## ferric oxide (C2/c)
r2SCAN+U results
largest atomic moment: 3.96 μB
magnetisation: 0.53 T
lead of parallel spins over the best other order: -271 meV per magnetic atom
expt.: Fe2O3 (α, R-3c): ordered moment = 4.9 μB (for Fe, 4.2 K); Fe2O3 (γ, Fd-3m): saturation magnetisation = 0.5 T (powder, acicular recording particles, rounded value)

## Cd₅Sn₃Ge₂N₁₀ (Pna2₁)
HSE results
calculated least direct gap: 1.31 eV
calculated band gap with spin-orbit coupling: 1.31 eV

## Fe₃Te₄ (I4̄2m)
r²SCAN results
formation energy: 0.02 eV/atom

## B₂SO₆ (I4/m)
r2SCAN+rVV10 results
volume: 11.1 Å³/atom